Simulation summary

[PET-OMat-S (machine-learned potential)] fcc palladium: polycrystalline longitudinal elastic wave velocity v_l = 4.242 km s⁻¹, transverse elastic wave velocity in the polycrystal = 1.772 km s⁻¹, elastic Debye temperature θ_D = 240.2 K [measured: longitudinal speed of sound = 4.599 km/s (298 K, quasi-isotropic), transverse speed of sound = 1900 m/s, or 1.9 km/s (fcc), Debye temperature = 274 K (bulk value)]
[PBE] Sn2PtS4Se2, sheet: unit cell dimension a = 3.728 Å, length of lattice vector b = 19.23 Å, distance between the outermost atomic planes = 3.014 Å
[PBEsol] ordered ZrSSe0.5Te0.5 (P3m1): near-Fermi-level density of states (DOS, window half-width ≈ 0.4 eV) = 0.552 states/eV per atom
[PBE+rVV10L] PtAl, (110)-oriented film, thickness ≈ 13 Å, Ga substituted for the outermost Al: vacuum work function = 4.8 eV
[r²SCAN] Ba2LaTaO6 (C2/m), (010) surface, 6.0 Å film: conduction band minimum below the vacuum level = 2.0 eV
[PBE] Na2LiCo3O6(100) slab (C2/m), 6.3 Å thick: surface energy per unit area = 0.7 J/m²
[PET-OMat-S (machine-learned potential)] Co2PtNiAl4(110) slab (P4/mmm), 4.0 Å thick: surface energy per unit area = 1.8 J/m²
[PBE] Fe3Co2Ni (P-3m1), lithium dopant on a nickel site, on 1 of 6 sublattice sites: unit cell dimension a = 4.019 Å, length of lattice vector c = 4.933 Å, average distance from the impurity site to the 8 nearest atoms = 2.463 Å, per-atom volume change ΔV/V_0 = -0.086 %
[HSE06@PBE] beta-germanium nitride (P6_3/m): calculated E_g = 3.6 eV
[HSE06] In3P2As (P3m1): calculated largest energy gap near the Fermi level = 1.024 eV, calculated HOMO-LUMO gap = 1.024 eV
[revPBE+D3(BJ)] ordered Mg0.2Cd0.2Hg0.6S (Imm2), silver dopant on a mercury site (site 3 of 3), 16.7% Ag-doped (remark: doubtful): net magnetic moment of the simulation cell (spin only) = 0.000 μ_B, maximum site-projected spin moment = 0.000 μ_B
[PBEsol] Al3Ni(111) slab (Pm-3m), 11.1 Å thick: near-Fermi-level density of states (DOS, window half-width ≈ 0.2 eV) = 0.386 states/eV per atom
[LDA] InGaZnO4 (IGZO) (R3m): unit cell dimension a = 3.278 Å, length of lattice vector c = 25.48 Å
[PET-OMAD-S (machine-learned potential)] TiNbC2(10-10) slab (R-3m), 4.5 Å thick: surface energy per unit area = 4.1 J/m²
[SevenNet-l3i5 (machine-learned potential)] RuCo2 (C2/m): enthalpy of formation = 0.1 eV per atom
[WC] HfTi2N3(110) slab (I4/mmm), 4.3 Å thick: near-Fermi-level density of states (DOS, window half-width ≈ 0.2 eV) = 0.385 states/eV per atom